DFT results

Crystal, Space group, Case, Functional, Remark, Result
the reaction HCHO* → CH2* + O* on Al/Ru-terminated RuAl(110), -, -, r2SCAN+rVV10//rev-vdW-DF2, the same calculation in rev-vdW-DF2 missed its lab check; the slab's lower magnetic state isn't used, activation energy from the adsorbed reactant 0.77 eV; saddle-point energy with respect to the gaseous reactant -1.23 eV
Co, Fm-3m, "Br migration by the interstitial mechanism, ferromagnetic, on the way Br takes a site of Co and pushes that atom out, at the highest saddle for diffusion in three dimensions, Br next to 12 Co, host Co displaced off the lattice sites", RPBE, -, lowest of the three local vibrational mode energies of Br (host atoms fixed) 13 meV; second-lowest of the three local vibrational mode energies of Br (host atoms fixed) 15 meV; highest Br vibrational frequency ħω in the rigid-lattice approximation 20 meV
individual Bi atom on an uncovered InP(110) substrate, -, -, r2SCAN+rVV10, -, "closest P separation at the diffusion saddle point (lowest-barrier hop) 2.83 Å; transition-state height above the clean surface's topmost atom, for the lowest-barrier hop 1.33 Å; Bader charge at the transition state for the most favourable hop 0.26 e; unsigned Hirshfeld spin moment of the adatom in the transition state for the easiest hop 0.45 Bohr magnetons"
HfO4Zr, Pc, "complex of the oxygen vacancy and silicon at the hafnium position, O position, neighbour shell 2 Hf + 1 Zr averaging 2.11 Å, spin moment 0 μB at q = +2, 1 μB at q = +1", HISS, one charge is never the lowest (negative U); this method missed its lab check, (2+/+) double donor level above the valence band 4.84 eV; (2+/+) double donor level below the conduction band 1.65 eV
sinoite (N2OSi2), -, "phosphorus at the silicon position, total magnetization (μB): 0 for q = +1, 1 for q = 0", DFT-HSE06, one charge is never the lowest (negative U); from an extrapolated curve; such values missed their lab check, "E_rel (q = 0, from the q = +1 geometry) 2.31 eV; Huang–Rhys factor in charge state 0, starting from the geometry of charge state +1 44"
SiH2Cl on the Si-terminated tetragonal WSi2(112) surface at an initial Br coverage of 6.4 atoms/nm², -, surface cell area 1.24 nm², rev-vdW-DF2, "this method missed its lab check on clean surfaces; the surface itself rearranges; the layer rearranges into a higher form than its reference, and a lower one may exist; the layer has a lower arrangement that the search missed", "ΔE_form with SiH4, HCl and H2 gases as the energy reference -0.96 eV; change in adsorption energy relative to the clean surface (positive = weaker binding) 0.74 eV"
bismuth at the Σ7 (321)[-111] symmetric tilt grain boundary in body-centered cubic molybdenum, -, "replacing Mo at the most open boundary site, coverage of one solute atom per 0.93 nm²", DFT-r2SCAN, this method missed its lab check, segregation energy relative to a substitutional site in bulk Mo (negative = favorable segregation) -1.64 eV
the reactant complex of the gas-phase ligand exchange Nb(C2H5)F4 + Zn(C2H5)2 → Nb(C2H5)2F3 + Zn(C2H5)F, -, singlet, ωB97M-V//ωB97X-D3(BJ), not checked against measurements, "H_rel (298 K, separated reactants as zero) -22.3 kJ/mol"
tetragonal SrTiO3, I4/mcm, "Pd on Ti's site, charge -1, spin 1/2, about C1 symmetry, nucleus: Sr with 12 O at 2.56 to 2.90 Å, 3.39 Å from the atom with the most spin", DD-PBE0 on HSE06 geometries, some of the distortion may be the host's own, Voronoi spin population of the atom -0.001 electrons
m-O2Zr, -, "complex of the oxygen self-interstitial and titanium at the zirconium position, charge +2, atom: Zr with 8 O at 2.08 to 2.69 Å, 2.7 Å from the defect", DFT-r2SCAN, -, ground-state Bader charge of Zr 2.68 e; defect-induced change in the Bader charge on zirconium 0.02 e
"Cd-doped BP (F-43m, 6.25% of B sites substituted, 2.7×10²¹ cm⁻³)", -, "periodically repeated neutral dopants, lattice constants fixed at the undoped r2SCAN values, no SOC", HSE06 on r2SCAN geometries, not checked against measurements, theoretical bandgap of the undoped material 1.962 eV
one Se guest atom on free-standing monolayer h-BN containing a four-atom pore (one N site and its three neighbours) whose 6 rim atoms each bear one H, -, -, r2SCAN+rVV10, barely checked against measurements, "BE at the most stable site (vs. gas-phase atom, positive if bound) 0.72 eV; energy relative to an adatom on the pristine sheet, at its deepest site -0.27 eV"
amorphous InGaZnO_x (In/Ga/Zn molar ratio 2/3/1), -, "In atom (bonded to 5 O; to 4 O without the defect; 3.90 Å from the defect) at an O vacancy (charge 0; the missing O was bonded to 2 Ga and 1 Zn; nearest metals Ga at 0.9 Å, Ga at 2.0 Å, Zn at 2.2 Å, Zn at 2.9 Å and Ga at 3.2 Å)", DFT-r2SCAN, "such values missed their lab check, which had only other elements; a learned potential made the glass; includes a lasting rearrangement of the glass", ¹¹⁵In quadrupolar coupling constant C_Q -269 MHz; asymmetry parameter of the nuclear quadrupole interaction 0.81
"HfO2:N,H in the polar Pca21 orthorhombic phase, 3.12% N and 3.12% H anion-site substitution", -, "variable-cell relaxation to zero stress, Hf32O60N2H2 supercell", DFT-HSE06, not checked against measurements, average ion-clamped dielectric constant ε∞ 4.53
reaction Pt(MeCp)(CH2)(CH3)2* → Pt(MeCp)(CH3)2* + CH2* on Si-terminated PtSi(011) (axes b < a < c), -, -, optB88-vdW//rev-vdW-DF2, the same calculation in rev-vdW-DF2 missed its lab check, activation energy from the adsorbed reactant 0.60 eV
amorphous In-Ga-Zn oxide (In:Ga:Zn = 5:1:6), -, "O atom (bonded to 1 In and 3 Zn; 3.12 Å from the defect) at an O vacancy holding two H (charge 0; as two H on metals; the missing O was bonded to 4 Zn; nearest metals Zn at 1.9 Å, Zn at 1.9 Å, Zn at 1.9 Å, Zn at 2.2 Å and Ga at 3.5 Å)", LAK on r2SCAN geometries, such values missed their lab check; a learned potential made the glass, NQCC C_Q for ¹⁷O -1.31 MHz
hydrogen–nitrogen-vacancy complex in the vicinity of the Si(001)–Si3N4 interface, -, 3.7 Å into the a-Si3N4 from interface 1, HISS, one site in one model; the passivant doesn't stay bonded at the defect; its depth differs with its charge; the same calculation in HSE06 missed its lab check, Fermi energy relative to the Si VBM at which charge states +2 and 0 are equally stable 0.08 eV
slab of Pca2_1 Hf0.5Zr0.5O2(111) in contact on both sides with the (111) surface of short-circuited rhodium electrodes, -, "6 cation planes thick, ordered alloy, fcc Rh strained to fit the film, abrupt single-domain model, polarization counted from cubic fluorite, with 1 O added for each outermost cation at its top interface, polarized toward the top interface", LDA on r2SCAN+rVV10 geometries, not checked against measurements, n-type Schottky barrier shift at the top interface with respect to the stoichiometric case 0.69 eV
"dissociation of adsorbed SiHCl3 into adsorbed SiHCl2 and Cl on the Br-covered, Si-terminated TaSi2(10-12) surface (7.9 Br nm⁻²)", -, surface cell area 1.53 nm², harmonic transition-state theory on RPBE//rev-vdW-DF2, "the layer has a lower arrangement that the search missed; the surface itself rearranges; the layer rearranges into a higher form than its reference, and a lower one may exist; may include a further rebuilding of the surface; only an estimate, as no saddle converged", log10 of the unblocked reaction probability per gas-surface encounter at 300 °C (no blocking by the layer) -37.7
4H-CSi, -, "complex of the carbon vacancy and phosphorus at the carbon position, at the h site of C and the k site of C, spin moment 0 μB in charge state +1 and 1 μB in charge state 0", DFT-r2SCAN, one charge is never the lowest (negative U); such values missed their lab check, emission FWHM at 0 K for hole capture in charge state 0 0.39 eV
antipolar Pbca HfO2 co-doped with 6.25% Gd on the cation sublattice and 3.12% F on the anion sublattice, -, "fully relaxed, single Hf30Gd2O62F2 SQS", HSE06 on r2SCAN+rVV10 geometries, not checked against measurements, ΔE relative to the polar Pca2_1 phase -9.0 meV per formula unit
reaction 5 Al(CH3CH(CH2)CH3)3(g) + TiI4(g) → TiAl(s) + 4 Al(CH3CH(CH2)CH3)2I(g) + 7 CH3C(CH2)CH3(g) + 7/2 H2(g), -, -, r2SCAN+rVV10//rev-vdW-DF2, "this method missed its lab check, putting depositions too far uphill", "ΔE_elec of reaction 4.74 eV; Gibbs reaction energy at 200 °C, all gases at 1 bar each -2.43 eV; Gibbs reaction energy at 300 °C, all gases at 1 bar each -3.72 eV; Gibbs reaction energy at 400 °C, all gases at 1 bar each -5.01 eV"
amorphous InGaZnO_x (In/Ga/Zn molar ratio 3/2/1), -, "Zn atom (bonded to 4 O; 3.05 Å from the defect) at an O vacancy (charge 0; the missing O was bonded to 2 In, 1 Ga and 1 Zn; nearest metals Ga at 1.5 Å, In at 2.1 Å, In at 2.6 Å, Zn at 2.9 Å and Zn at 3.0 Å)", DFT-r2SCAN, not checked against measurements; a learned potential made the glass; with the core hole its sign may differ, "Zn 1s binding energy shift in the initial-state approximation, relative to the Zn mean in the pristine film -0.10 eV; initial-state chemical shift of the Zn 1s XPS binding energy from the same atom's defect-free value 0.04 eV"
WOF2(OH)2⁻ (aq), -, "distorted trigonal bipyramidal, doublet", ωB97M-V/SMD//B3LYP-D4 with no outer waters, -, ε_HOMO -7.495 eV; LUMO energy (may be a diffuse state) 0.873 eV; implicit solvation energy -256.8 kJ/mol; dipole moment about the center of mass 3.98 D